Calculated properties

According to DFT (PBEsol), GaAl3Sb2As2 in R3m has a density ρ of 4.360 g/cm³, a ⟨d_NN⟩ of 2.514 Å, a lattice parameter along the a axis of 4.183 Å, a c of 41.02 Å and a mean distance d_avg of the 4 nearest atoms from the Sb site of 2.617 Å.

According to DFT (PBE), NbZrGe2O8 in P-4m2 (at p = 4.5 GPa) (remark: doubtful) has a density of states within about 0.4 eV of the Fermi energy of 0.175 states/eV per atom.